First-principles data

SnSi₂ (I4̄m2, no. 119) was studied in evGW0@r²SCAN, where its theoretical smallest direct gap equals 0.766 eV.

K2BaMo2O8 (R-3m) (-1% uniaxial strain along [1-100]) was studied in HSE, where its theoretical smallest direct gap equals 6.129 eV.